Calculated properties

Within EAM (force field), TaPtCuAl (space group F-43m, #216) (remark: without LO-TO splitting) is found to have a highest Γ-point phonon frequency of 220 cm⁻¹.
Within HSE06, Ca4GeAs (space group P4/mmm, #123) (fixed Ca4SnAs cell) is found to have a calculated band-gap energy of 0.00 eV.